First-principles data

[HSE06] N_O near the a-HfO2/a-InGaZn4O7 interface, 1.9 Å into the amorphous InGaZn4O7 from interface 2, at a site bonded to 1 Ga + 1 In + 2 Zn (remark: one site in one model; a metastable level; the glass itself may hold the carrier; a nearby site is lower; a lower state of another sort isn't counted; includes a wider rearrangement of the stack; not converged with the cell's size; this method missed its lab check; includes rebonding): charge transition level above the a-InGaZn4O7 VBM for +3 → +4, at the fixed geometry of the initial charge state = 0.26 eV, E_rel (q: +3 → +4, after the vertical transition) = 1.58 eV, configuration-coordinate difference ΔQ between the +4 and +3 charge states = 6.7 amu^½ Å
[optB88-vdW//rev-vdW-DF2] loss of one H atom from adsorbed CH3CH2CH2CH2 to the Al/Ru-terminated RuAl(110) surface, leaving CH3CH2CH2CH* and H* (remark: the same calculation in rev-vdW-DF2 missed its lab check): forward activation barrier from the adsorbed reactant = 0.26 eV
[ωB97M-V//ωB97X-D3(BJ)] gas-phase protolysis Ru(CH2CHCH2)2(cod) + HCOOH → Ru(CH2CHCH2)(HCOO)(cod) + CH3CHCH2, cod: 1,5-cyclooctadiene: Eckart transmission coefficient for the highest-energy transition state at 100 °C = 3.1, Eckart transmission coefficient for the highest-energy transition state at 200 °C = 2, Eckart transmission coefficient for the highest-energy transition state at 300 °C = 1.6, Eckart transmission coefficient for the highest-energy transition state at 400 °C = 1.4
[transition-state theory on r2SCAN+rVV10] La2Si2O7 with an amorphous structure, one H2 molecule (remark: not checked against measurements; a learned potential made the glass; uncertain by an order of magnitude or more; a real film may be far more permeable; in some cells a lower path may be missing, or the barrier is only a lower bound for its path, or a structure isn't fully relaxed, or the top is approximate, as no saddle converged): log10 permeability in mol/(m s Pa) at 25 °C (dilute-gas limit, median of 5 cells) = -31.5, log10 permeability in mol/(m s Pa) at 200 °C (dilute-gas limit, median of 5 cells) = -24.8, log10 permeability in mol/(m s Pa) at 400 °C (dilute-gas limit, median of 5 cells) = -21.3, log10 permeability in mol/(m s Pa) at 900 °C (dilute-gas limit, median of 5 cells) = -17.7
[RPBE//r2SCAN+rVV10] otherwise H-covered Ge(001) with a (2×1) reconstruction, reaction SiHCl3(g) → SiCl3* + H* (dissociative adsorption; SiCl3 goes to the Sn atom and H to the Ge atom) at the two atoms of one dimer (bare Ge and bare Sn), 2.56 nm² cell (remark: not checked against measurements): precursor-state adsorption energy before reaction (negative = bound) = 0.26 eV, reaction energy relative to the separated reactants = -0.53 eV
[r2SCAN ΔSCF on r2SCAN+rVV10 geometries] hydroxylated monoclinic HfO2(-111), with 2.3 terminal OH and 2.3 bridging OH per nm², surface Hf atom (bonded to 6 O, and to O of the adsorbate; 1.5 Å below the adsorbate-free surface's top heavy atom) beside the adsorbed product of the step O-HfBr3* + H2O → O-HfBr2(OH)* + HBr (earlier: HfBr4 binds at O-H and loses Br as HBr), coverage 0.76 per nm² (remark: its lab check passed, but had no case like this; the product may have lower forms; less sure for a transition metal in a compound): ΔEB(Hf 4f7/2) relative to the substrate line = 0.17 eV, Hf 4f7/2 initial-state shift vs. the substrate line = 0.11 eV, final-state contribution to the Hf 4f7/2 core-level shift relative to the substrate peak = 0.06 eV
[r2SCAN ΔSCF on HSE06 geometries] amorphous SiO2 capped with amorphous HfO2, Hf atom (bonded to 1 H at 1.97 Å, 5 O at 1.98 to 2.36 Å and 1 Si at 2.79 Å; bonded to the added H; 1.3 Å into the amorphous HfO2 from the interface) at an O vacancy with added H (charge -1; 1.6 Å into the amorphous HfO2 from the interface) in a stack (remark: atoms' shifts narrowly missed their lab check; one small model of the interface; includes a wider rearrangement of the stack; atoms move off their sites; the frozen core made Hf's shifts 21% too large in test molecules): ΔEB(Hf 4f) relative to the same atom in the defect-free system = -0.73 eV
[r2SCAN-D4/SMD//B3LYP-D4 with 12 explicit outer waters] dissociation of aqueous [ScF3(H2O)3] into H⁺ and [ScF3(OH)(H2O)2]⁻ (remark: the same calculation in ωB97M-V/SMD missed its lab check; the method's mean absolute error on like measurements is 2.6 log units): acid ionization constant (pK_a) at 25 °C = 5.2
[r2SCAN+rVV10] a free-standing (111) film of 5 cation layers cut from cubic (Fm-3m) ZrO2, with 2 × (O replaced by 2 F) on each face per 45 Å² cell (remark: not checked against measurements; the film left that phase as it relaxed, and what it became depends on the search): avg. bond length (cation layer no. 1 from the surface, top/bottom avg.) = 2.087 Å, avg. bond length (cation layer no. 2 from the surface, top/bottom avg.) = 2.134 Å, avg. bond length (cation layer no. 3 from the surface, top/bottom avg.) = 2.139 Å
[ωB97M-V/C-PCM//B3LYP-D4] H2O2-induced Ge–Si bond oxidation with F⁻ participation in aqueous medium for a cluster mimicking SiGe (GeH(OH)2-SiH3), 3 further explicit waters, etchant at 1 mol/L, its parts already together, multistep oxidation (remark: this method missed its lab check; no saddle was found, so a constrained structure stands in for it): Gibbs free energy change ΔG on going from the separated reactants to the second TS (Ge–Si scission) at 25 °C = 14.7 kJ mol⁻¹, Gibbs energy at 25 °C of the third activated complex (formation of the Si–O bond and transfer of hydrogen) taking the separated reactants as zero = 15.1 kJ mol⁻¹, free-energy change at 25 °C on going from the separated reactants to the fourth transition state (in which Si–F breaks and H is transferred) = 21.7 kJ mol⁻¹
[ωB97M-V/SMD//B3LYP-D4 with no outer waters] aqueous conversion of [Ce(C5H8NO2)(H2O)7]²⁺ (tricapped trigonal prismatic, doublet, ligand bound by 1 amine N and 1 carboxyl O) to [Ce(C5H8NO2)(H2O)8]²⁺ (capped square antiprismatic, doublet, ligand bound by 1 carboxyl O), balanced by liquid water; ligand, in any protonation state: L-prolinate (remark: not checked against measurements): standard Gibbs energy difference (products − reactants) at 25 °C = 9.7 kJ mol⁻¹
[r2SCAN molecular dynamics] reconstructed F-terminated a-SiO2 surface, one impact of a neutral 5 eV F atom, incident along the normal, on a line that passes 0.56 Å from F 1.4 Å below the top and 0.92 Å from Si 2.3 Å below the top, slab at 0 K, depths below the host's highest atom, negative above it (remark: one trajectory, not a mean; a learned potential made the glass): E_kin,slab(t = 88.6 fs) = 2.32 eV, E_kin,slab(t = 112.6 fs) = 1.89 eV, E_kin,slab(t = 154.5 fs) = 2.52 eV, E_kin,slab(t = 196.5 fs) = 2.21 eV
[TASK] O interstitial near the amorphous HfO2/monolayer MoS2 interface, 0.1 Å into the monolayer MoS2 from interface 2, bonded to 3 Hf at charge +2, bonded to 3 Hf at charge -2 (remark: one site in one model; one charge is only metastable; includes a wider rearrangement of the stack; the defect moves or rebonds away from this site; the same calculation in HSE06 missed its lab check): (+1/0) charge transition level above the VBM of monolayer MoS2 = -0.18 eV
[PBEsol] rutile cell of 16 TiO2 formula units in which 1 Zn and 1 W occupy Ti sites, lowest arrangement found, stress-free, space group Fmm2, the ideal rutile cell's axes a ≤ b (remark: the same calculation in PBEsol on the r2SCAN+rVV10 structure missed its lab check; its symmetry isn't settled): aa component of the electronic dielectric tensor = 7.18, ε∞ along b = 7.18, clamped-ion dielectric constant in the c direction = 8.34
[LAK ΔSCF on r2SCAN geometries] Pt(111)/a-SiO2/Pt(111), Si atom (bonded to 4 O at 1.62 to 1.63 Å; 3.0 Å into the amorphous SiO2 from the electrode's outer plane) in a stack (remark: atoms' shifts narrowly missed their lab check; one small model of the interface; the stack has a lower, rebuilt form; the oxide's binding energies are probably too high): Si 2p BE (vs. EF, calibrated to one measured line) = 102.44 eV
[DD-RSH-CAM] cubic Ga3AlP4 [P-43m], antimony replacing gallium (Sb_Ga), an ordered alloy: closest antimony–phosphorus distance, charge state +2 = 2.47 Å, Sb dopant offset from the lattice site at q = +2 = 0.00 Å, closest antimony–phosphorus distance, charge state +1 = 2.55 Å, Sb dopant offset from the lattice site at q = +1 = 0.02 Å, closest antimony–phosphorus distance, charge state 0 = 2.58 Å, Sb dopant offset from the lattice site at q = 0 = 0.19 Å